Simulation summary

Ti3GeO8 [Pm], -2% axial strain in the [010] direction | DFT (PBEsol) (remark: doubtful: the k-points may have missed a band edge, or a crossing of bands) | conduction-band effective mass 1.95 m₀
KYHf2S6 [Amm2] | WC | conduction-band effective mass 0.48 m₀
Cu2ScAlO4 [C2/m], +0.5% axial strain in the [010] direction | DFT (PBEsol) | conduction-band effective mass 0.65 m₀
BaGeO3 [R32] | PBE+D3 | conduction-band effective mass 0.38 m₀
YGaO3 [R-3], R-3 ordering, 43% unlike pairs | RPBE | conduction-band effective mass 0.32 m₀
HgTiO3 [R-3c], +2% uniaxial strain along [1-100], other dimensions held | DFT (PBE) | conduction-band effective mass 0.43 m₀
LiSrLaZr3O9 [P3m1] | DFT (PBE) | conduction-band effective mass 1.30 m₀
LaLuO3 [P3m1] | DFT (PBEsol) (remark: doubtful) | conduction-band effective mass 1.40 m₀
K2PdF6 [Fm-3m] | DFT (PBEsol) | conduction-band effective mass 1.98 m₀
Mg2Zn3O5 [R3m], -3% uniaxial strain along [0001], other dimensions held | DFT (PBE) | conduction-band effective mass 0.23 m₀
ordered Ba0.5Ca0.5TiO3 [P4/mmm] | GLLB-SC | conduction-band effective mass 0.75 m₀
Ge2SSe [Amm2] | rVV10 | conduction-band effective mass 0.26 m₀
TiSiO4 [C222_1], using the GeSiO4 cell parameters | DFT (PBEsol) | conduction-band effective mass 2.70 m₀
PbGeS2 [Pmc2_1], -1% axial strain in the [100] direction | optB88-vdW | conduction-band effective mass 0.62 m₀
ordered Cd0.2Zn0.8S0.2Se0.8 [Imm2], +2.4% shear deformation between [001] and [100] | DFT (PBE) | conduction-band effective mass 0.10 m₀
ordered Rb0.5K0.5NbO3 [P4/mmm], +0.8% axial strain in the [001] direction | r2SCAN meta-GGA | conduction-band effective mass 0.42 m₀
ordered ScTa0.5Nb0.5O4 [P2] | DFT (PBEsol) | conduction-band effective mass 2.00 m₀
Zn5Se3Te2 [Imm2], +2% uniaxial strain along [001], other dimensions held | DFT (PBEsol) | conduction-band effective mass 0.08 m₀
AsSbSe2Te [R3m] | PBE+D3(BJ) (remark: doubtful: the gap is so narrow that the bands may be inverted) | conduction-band effective mass 0.19 m₀
TaSbO5 [Amm2] | DFT-LDA | conduction-band effective mass 0.47 m₀
KInS2 [R-3m], using the KLuS2 cell parameters | DFT (PBE) | conduction-band effective mass 0.21 m₀
ordered GaP0.2As0.8 [R3m], under biaxial strain of +0.5% in the (0001) plane | PBE+D3(BJ) | conduction-band effective mass 0.04 m₀
GeSi2O6 [C2] | DFT (PBE) | conduction-band effective mass 0.56 m₀
CuBiO2 [Immm] | vdW-DF-C09 | conduction-band effective mass 0.34 m₀